A neutral Cu-on-Rh antisite in Rh4Cu5 in I4/mmm (27-atom supercell, Rh-rich conditions) was studied in PET-OMat-S (machine-learned potential), where its defect formation energy equals -0.18 eV.

A neutral missing Ni atom in Co2Ni3Cu in P-3m1 (vs. pure elements, 36 atoms/cell) was studied in BEEF-vdW (remark: doubtful: it includes the strain energy of another functional's geometry), where its defect formation energy equals 1.30 eV.

A neutral Rh-on-Co antisite in Ti4RhCo in P4/mmm (vs. pure elements, 24 atoms/cell) was studied in HSE06 hybrid DFT (remark: doubtful: it includes the strain energy of another functional's geometry), where its defect formation energy equals -1.23 eV.

A neutral Pt vacancy (site 1 of 3) in Sr2Pt4Ga3Sb in P-4m2 (30-atom cell, from the pure elements) was studied in r²SCAN+rVV10 (remark: doubtful: it includes the strain energy of another functional's geometry), where its defect formation energy equals 1.38 eV.

Within HSE06+D3(BJ), a neutral Te-on-Mo antisite (next to 2 S, 3 Se and 1 Te) in ordered MoS0.5Se1.25Te0.25 in Pm (vs. pure elements, 24 atoms/cell) (remark: doubtful: it includes the strain energy of another functional's geometry) is found to have a defect formation energy of 5.18 eV.

A neutral missing Ta atom (site 4 of 5) in ordered Ta7W0.5Mo0.5 in P4/mmm (vs. pure elements, 32 atoms/cell) was studied in DFT-LDA (remark: doubtful: it includes the strain energy of another functional's geometry), where its defect formation energy equals 3.90 eV.

Within MACE-MPA-0 (machine-learned potential), a neutral Cu-on-Co antisite in CoCuAl6 in Pmmm (vs. pure elements, 32 atoms/cell) is found to have a defect formation energy of 0.74 eV.

A neutral Zr vacancy (site 1 of 3) in Zr10Ga6C in P-31m (34-atom cell, from the pure elements) was studied in GGA-PBEsol, where its defect formation energy equals 2.91 eV.

Within r²SCAN+rVV10, a neutral missing N atom in MnHgC4N4S4 in P1 (vs. pure elements, 28 atoms/cell) (remark: doubtful: it includes the strain energy of another functional's geometry) is found to have a defect formation energy of 3.05 eV.

Within r²SCAN+rVV10, a neutral In-on-Sc antisite (site 1 of 4) in Sc4InAl2N7 in Cm (vs. pure elements, 42 atoms/cell) is found to have a defect formation energy of 4.75 eV.

Within OFR2, a neutral O interstitial in ScInGaN3 in C2 (vs. pure elements, 36 atoms/cell) (remark: doubtful: it includes the strain energy of another functional's geometry) is found to have a defect formation energy of 0.00 eV.

A neutral Ga-on-P antisite (site 1 of 6) in InGa5P6 in Pm (vs. pure elements, 24 atoms/cell) was studied in GGA-PBEsol, where its defect formation energy equals 2.16 eV.

Within optB88-vdW, a neutral missing La atom in LaAuSi in P63mc (vs. pure elements, 24 atoms/cell) (remark: doubtful: it includes the strain energy of another functional's geometry) is found to have a defect formation energy of 4.29 eV.

A neutral Te-on-Se antisite (site 1 of 4) in Mn3Se4Te2 in P3m1 (vs. pure elements, 36 atoms/cell) was studied in rVV10, where its defect formation energy equals 0.40 eV.

A neutral Al vacancy in AlB4N5 in Imm2 (50-atom cell, from the pure elements) was studied in HSE06 hybrid DFT, where its defect formation energy equals 6.14 eV.

Within PET-OMat-S (machine-learned potential), a neutral Rb-on-Ca antisite in Rb2CaCl2I2 in I4/mmm (vs. pure elements, 35 atoms/cell) is found to have a defect formation energy of 2.79 eV.

Within HSE06 hybrid DFT, a neutral Ga interstitial in In4Ga2AlAs7 in Cm (42-atom cell, from the pure elements) (remark: doubtful: it includes the strain energy of another functional's geometry) is found to have a defect formation energy of 2.73 eV.

A neutral missing N atom in TiCrN in P4/nmm (vs. pure elements, 24 atoms/cell) was studied in DFT-LDA (remark: doubtful: it includes the strain energy of another functional's geometry), where its defect formation energy equals 3.85 eV.

Within r2SCAN meta-GGA, a neutral Sn vacancy in Y5Ni2Sn in Fmmm (32-atom cell, from the pure elements) is found to have a defect formation energy of 2.94 eV.

Within r2SCAN meta-GGA, a neutral missing Fe atom (site 3 of 3) in HfTaFe4 in P-3m1 (vs. pure elements, 36 atoms/cell) is found to have a defect formation energy of 2.83 eV.

A neutral missing Ca atom in CaLaSe2 in I41/amd (vs. pure elements, 32 atoms/cell) was studied in GGA-PBEsol, where its defect formation energy equals 2.16 eV.

A neutral Ga-on-In antisite in Ni6InGa in P4/mmm (32-atom cell, from the pure elements) was studied in GGA-PBEsol, where its defect formation energy equals -0.87 eV.

A neutral missing Pb atom (site 2 of 4) in Pb7SnSe8 in P-1 (vs. pure elements, 32 atoms/cell) was studied in vdW-DF2 (remark: doubtful: it includes the strain energy of another functional's geometry), where its defect formation energy equals 1.94 eV.

A neutral P-on-In antisite (site 2 of 3) in ordered In0.5Al0.5P0.5Sb0.5 in Pmm2 (vs. pure elements, 24 atoms/cell) was studied in MACE-MPA-0 (machine-learned potential), where its defect formation energy equals 1.36 eV.

Within PBEsol+D3(BJ), a neutral missing P atom (next to 2 Ga and 2 In) in ordered In0.75Ga0.25P in I212121 (vs. pure elements, 32 atoms/cell) (remark: doubtful: it includes the strain energy of another functional's geometry) is found to have a defect formation energy of 2.67 eV.

Within SCAN+rVV10, a neutral missing As atom (site 2 of 5) in ordered Ga0.75Al0.25P0.375As0.625 in Pm (vs. pure elements, 32 atoms/cell) (remark: doubtful: it includes the strain energy of another functional's geometry) is found to have a defect formation energy of 3.90 eV.

Within GGA-PBEsol, a neutral C-on-Si antisite (next to 1 C) in SnSi4C2Ge3 in Cm (30-atom cell, from the pure elements) is found to have a defect formation energy of 1.57 eV.

Within GGA-PBEsol, a neutral Pb-on-S antisite (site 1 of 5) in ordered PbS0.625Se0.375 in Pm (vs. pure elements, 32 atoms/cell) is found to have a defect formation energy of 3.17 eV.

Within DFT-LDA, a neutral V-on-Zn antisite in V2ZnN in R-3m (28-atom cell, from the pure elements) (remark: doubtful: it includes the strain energy of another functional's geometry) is found to have a defect formation energy of 0.15 eV.

Within r²SCAN+SOC, a neutral missing Pd atom in V3Mo2Pd in P4/mmm (vs. pure elements, 24 atoms/cell) is found to have a defect formation energy of 2.28 eV.

Within rev-vdW-DF2, a neutral Sn vacancy in BaMg6Sn2 in P4/mmm (36-atom cell, from the pure elements) (remark: doubtful: it includes the strain energy of another functional's geometry) is found to have a defect formation energy of 1.41 eV.

A neutral missing Mg atom in BaMgSiS4 in P21/m (vs. pure elements, 28 atoms/cell) was studied in SevenNet-0 (machine-learned potential), where its defect formation energy equals 3.36 eV.